DFT results

Crystal; Space group; Case; Method; Remark; Result; lab value
WS2; #194; -; DFT (r2SCAN); -; calculated EP at the smallest direct gap 4.34 eV; -
Zr9YO20; #1; -; DFT (r2SCAN); -; calculated EP at the smallest direct gap 0.02 eV; -
Lu2BaO4; #62; -; DFT (r2SCAN); -; calculated EP at the smallest direct gap 0.00 eV; -
HgCdTe2; P-4m2; -; r²SCAN+rVV10; -; calculated EP at the smallest direct gap 11.29 eV; -
In3O3F2; #12; gap: G0W0, wavelength: 589, thickness: 500; DFT (r2SCAN); -; calculated EP at the smallest direct gap 0.95 eV; -
sphalerite-type CdTe; -; -; DFT (r2SCAN); -; calculated EP at the smallest direct gap 12.53 eV; -
Pb2Lu2O5; P-4m2; -; DFT (r2SCAN); -; calculated EP at the smallest direct gap 0.70 eV; -
Fe2CrVO6; R3; -; r²SCAN+U; -; "calculated EP at the smallest direct gap 0.02 eV; calculated absorption onset relative to the band gap 0.08 eV; birefringence at a wavelength of 589 nm 0.013; RI at 589 nm 2.75"; -
MgP4Te; #7; gap: HSE06, wavelength: 589, thickness: 500; r²SCAN+rVV10; -; calculated EP at the smallest direct gap 1.05 eV; -
TiMn5O12; #65; gap: HSE06, wavelength: 193, thickness: 500; DFT (r2SCAN); -; calculated EP at the smallest direct gap 0.00 eV; -
CaGe5(P2Se6)3; Pc; gap: HSE06, wavelength: 589, thickness: 500; r²SCAN+rVV10; -; calculated EP at the smallest direct gap 0.04 eV; -
MgHgO2; R-3m; -; DFT (r2SCAN); -; calculated EP at the smallest direct gap 0.03 eV; -
ReRb3O5; #2; gap: HSE06, wavelength: 589, thickness: 500; DFT (r2SCAN); -; calculated EP at the smallest direct gap 0.15 eV; -
monoclinic CuO; -; -; r²SCAN+U; -; "calculated EP at the smallest direct gap 0.00 eV; calculated absorption onset relative to the band gap 0.71 eV; birefringence at a wavelength of 589 nm 1.468; RI at 589 nm 3.11"; size of the birefringence 0.54 (tenorite, single crystal), refractive index 2.63 (tenorite, at 589 nm)
In2YN3; #36; -; DFT (r2SCAN); -; "calculated EP at the smallest direct gap 1.65 eV; calculated absorption onset relative to the band gap 0.13 eV"; -
SnZn2S2Cl4; #115; gap: HSE06, wavelength: 299, thickness: 500; r²SCAN+rVV10; -; calculated EP at the smallest direct gap 1.23 eV; -
Li6BP(PO4)2; Imm2; -; DFT (r2SCAN); -; calculated EP at the smallest direct gap 3.74 eV; -
Ti7Be4PbSr6BaO26; #8; gap: HSE06, wavelength: 589, thickness: 500; DFT (r2SCAN); -; calculated EP at the smallest direct gap 0.00 eV; -
Li2ZnIn4Se4S2; P-3m1; -; DFT (r2SCAN); -; calculated EP at the smallest direct gap 2.62 eV; -
K2Ba5Sb3As; Cmcm; -; DFT (r2SCAN); -; calculated EP at the smallest direct gap 0.42 eV; -
Cr2O4F; #15; gap: HSE06, wavelength: 193, thickness: 500; DFT (r2SCAN); -; calculated EP at the smallest direct gap 0.00 eV; -
DyTaN2S; P3m1; -; DFT (r2SCAN); 4f levels left out; calculated EP at the smallest direct gap 0.07 eV; -
Cr2GdSbO6; #7; gap: HSE06, wavelength: 589, thickness: 500; DFT (r2SCAN); -; calculated EP at the smallest direct gap 0.02 eV; -
Be2Si6H11; #2; -; DFT (r2SCAN); -; calculated EP at the smallest direct gap 0.07 eV; -
ordered NaCuSe0.5S0.5; #59; -; r²SCAN+rVV10; -; calculated EP at the smallest direct gap 3.56 eV; -
NbTi3Zr2CsO13; #2; gap: HSE06, wavelength: 589, thickness: 500; DFT (r2SCAN); -; calculated EP at the smallest direct gap 0.01 eV; -
GaO; #61; -; DFT (r2SCAN); -; calculated EP at the smallest direct gap 4.42 eV; -
ordered Ga0.5Al0.5N; #26; gap: HSE06, wavelength: 589, thickness: 500; DFT (r2SCAN); -; calculated EP at the smallest direct gap 8.27 eV; -
Pr6K8Se3S12; #3; -; r²SCAN+rVV10; 4f levels left out; calculated EP at the smallest direct gap 0.31 eV; -
BeZn2O3; #44; -; DFT (r2SCAN); -; calculated EP at the smallest direct gap 1.60 eV; -
MgGa(CN2)2(OH); P1; gap: HSE06, wavelength: 589, thickness: 500; DFT (r2SCAN); -; calculated EP at the smallest direct gap 0.00 eV; -
SnZrBa3O6; #167; -; DFT (r2SCAN); -; calculated EP at the smallest direct gap 0.06 eV; -